RPBE on rescaled r2SCAN geometries predicts that a free-standing 1.76 nm thick (111) film of Rh [Fm-3m] (8 atomic layers, with 8 F atoms/nm² adsorbed in an ordered layer on the top face) (remark: not checked against measurements; for the clean film: the relaxation wasn't fully converged) has an adsorption energy per F atom (against ½ F2, negative if bound, without zero-point energy) of -2.16 eV. RPBE on rescaled r2SCAN geometries predicts that a freestanding 0.8 nm (0001) film of hexagonal MoP [#187] (5-atomic-layer slab, Mo termination on both surfaces, ordered F overlayer adsorbed on the upper one at a coverage of 5.5 atoms/nm²) (remark: not checked against measurements) has an adsorption energy per F atom (against ½ F2, negative if bound, without zero-point energy) of -3.81 eV. r2SCAN gives a freestanding 0.78 nm (001) film of tetragonal MoSi₂ [#139] (6-atomic-layer slab, Si-terminated on both sides, unrelaxed spacing of 1.29 Å to the subsurface Mo layer, ordered F adlayer of 9.7 atoms/nm² on the top surface) (remark: not checked against measurements) an adsorption energy per F atom (against ½ F2, negative if bound, without zero-point energy) of -4.53 eV. PBEsol on rescaled r2SCAN geometries gives a freestanding 1.07 nm (001) film of orthorhombic TiSi₂ [#70] (slab of 5 atomic planes plus an ordered array of 5.1 fluorine adatoms per nm² on the upper face, indexed with a shortest and c longest) (remark: not checked against measurements) an adsorption energy per F atom (against ½ F2, negative if bound, without zero-point energy) of -4.44 eV. r2SCAN predicts that a freestanding 0.59 nm (001) film of tetragonal NbAs [#109] (non-symmetric slab, 4 layers of atoms, niobium-terminated upper face decorated with ordered fluorine adatoms at an areal density of 8.3 nm⁻²) (remark: not checked against measurements; magnetic here, unlike the bulk, perhaps spuriously) has an adsorption energy per F atom (against ½ F2, negative if bound, without zero-point energy) of -4.69 eV. r2SCAN gives a freestanding 1.15 nm (111) film of cubic Al [#225] (thickness: 5 atomic layers, adsorbate: F (ordered, top side only), coverage: 7.3 atoms/nm²) (remark: not checked against measurements) an adsorption energy per F atom (against ½ F2, negative if bound, without zero-point energy) of -4.23 eV. PBEsol on rescaled r2SCAN geometries predicts that a freestanding 2.95 nm (110) film of cubic RuAl [#221] (thickness: 14 atomic layers, adsorbate: F (ordered, top side only), coverage: 7.9 atoms/nm²) (remark: not checked against measurements) has an adsorption energy per F atom (against ½ F2, negative if bound, without zero-point energy) of -3.57 eV. PBEsol on rescaled r2SCAN geometries predicts that a freestanding 0.84 nm (001) film of orthorhombic NiSi [#62] (12-atomic-layer slab, Si-terminated on both sides, unrelaxed spacing of 0.59 Å to the subsurface Ni layer, ordered F adlayer of 5.9 atoms/nm² on the top surface) (remark: not checked against measurements) has an adsorption energy per F atom (against ½ F2, negative if bound, without zero-point energy) of -4.43 eV. RPBE on rescaled r2SCAN geometries predicts that a free-standing 0.72 nm thick (100) film of NiAl [Pm-3m] (5 atomic layers, both faces Al-terminated, with 6.1 F atoms/nm² adsorbed in an ordered layer on the top face) (remark: not checked against measurements) has an adsorption energy per F atom (against ½ F2, negative if bound, without zero-point energy) of -4.56 eV. PBEsol on rescaled r2SCAN geometries predicts that a free-standing 1.23 nm thick (111) film of CoSi2 [Fm-3m] (12 atomic layers, both faces Si-terminated and cut 0.77 Å above the next Co layer, with 8.2 F atoms/nm² adsorbed in an ordered layer on the top face) (remark: not checked against measurements) has an adsorption energy per F atom (against ½ F2, negative if bound, without zero-point energy) of -3.89 eV. PBEsol on rescaled r2SCAN geometries predicts that a free-standing 1.24 nm thick (111) film of Cu [Fm-3m] (6 atomic layers, with 9 F atoms/nm² adsorbed in an ordered layer on the top face) (remark: not checked against measurements) has an adsorption energy per F atom (against ½ F2, negative if bound, without zero-point energy) of -2.69 eV. PBEsol on rescaled r2SCAN geometries predicts that a freestanding 0.68 nm (110) film of tetragonal WSi₂ [#139] (thickness: 3 atomic layers, adsorbate: F (ordered, top side only), coverage: 5.6 atoms/nm²) (remark: not checked against measurements) has an adsorption energy per F atom (against ½ F2, negative if bound, without zero-point energy) of -3.63 eV.